Simulation summary

crystal & case & functional & remark & result \\
\hline
Ti(N(CH3)2)3Cp adsorbed on N/Ti-terminated TiN(100) & - & r2SCAN+rVV10//rev-vdW-DF2 & the same calculation in rev-vdW-DF2 missed its lab check & formation energy (against Ti(N(CH3)2)3Cp(g)) -1.76 eV \\
a-La$_{2}$O$_{3}$/a-SiO$_{2}$ interface with a nearby oxygen vacancy & 5.8 Å into a-La$_{2}$O$_{3}$ from interface 2, 3 La neighbors (E$_{F}$ = E$_{VBM}$ of a-La$_{2}$O$_{3}$, μ set by O$_{2}$ molecules) & r²SCAN & one site in one model; a lower structure may be missing; not checked against measurements & formation energy (charge +2) -0.66 eV \\
SiH$_{3}$SiH$_{2}$ adsorption on the Ru/Si-terminated CsCl-type RuSi(110) surface bearing 14.4 F per nm² & slab area 0.97 × 10⁻¹⁴ cm² per cell & RPBE//rev-vdW-DF2 & the same calculation in rev-vdW-DF2 missed its lab check on clean surfaces; the surface itself rearranges; the layer rearranges into a lower form than its reference; an adsorbed state may be short-lived; the search may have missed a lower arrangement of the layer; may include a further rebuilding of the surface; the layer is metastable & formation energy (against SiH4(g) and H2(g)) 1.60 eV \\
N_O near the Al$_{2}$SiO$_{5}$/GaN(0001) interface & 0.8 Å into the amorphous Al2SiO5 from interface 1, the Ga face, (0001), of GaN against Al2SiO5, at a site bonded to 2 Al + 1 Ga, Fermi level at the VBM of GaN, against N2 molecules and O2 molecules & HISS & one site in one model; not converged with the cell's size; not checked against measurements & formation energy (charge +3) 1.81 eV; formation energy (charge +2) 1.90 eV; formation energy (charge +1) 4.13 eV \\